Calculated properties

Calculations on MgHg4STe4 (I-4m2) (+1.5% biaxial strain in the (001) plane, other dimensions held) with DFT-r2SCAN (remark: doubtful: the gap is so narrow that the bands may be crossed or inverted) yield a calculated lowest direct bandgap of 0.079 eV.

Calculations on AlNbO4 (Cmmm) (-1.5% uniaxial strain along [100]) with SCAN yield a V/N of 10.1 Å³/atom.

With N12, we obtain for B2NP (P3m1, No. 156) ((10-10) in-plane biaxial strain of +1%) (remark: without LO-TO splitting) a highest-frequency Γ mode without LO–TO splitting of 940 cm-1.

Calculations on cubic CdTe (uniaxial strain ε = +3% along [110]) with DFT-r2SCAN yield an energy relative to the unstrained structure of 3.764 meV atom⁻¹ and a uniaxial stress (tension positive) of 1.134 GPa.

With DFT-PBEsol, we obtain for BaAg2SnS2Se2 (C2, No. 5) a lattice constant a of 10.67 angstrom, a cell length b of 7.240 angstrom, a lattice parameter c of 6.917 angstrom, a mass density of 5.604 g/cm^3, an average distance from each atom to its closest neighbor of 2.560 angstrom and an interaxial angle β in the conventional cell of 129.7 deg.

Calculations on BaZnGe (P6_3/mmc, No. 194) with MACE-MPA-0 (machine-learned potential) yield a lowest optical phonon frequency at Γ (imaginary shown as negative) of 59.14 cm-1.

With DD-RSH-CAM+SOC, we obtain for RbKH2Cl4 (I422) a calculated energy gap of 9.02 eV.

With DFT-PBEsol, we obtain for MgSc2In (P4/mmm, No. 123) an intrinsic resistivity at 300 K of 26.9 μΩ-cm.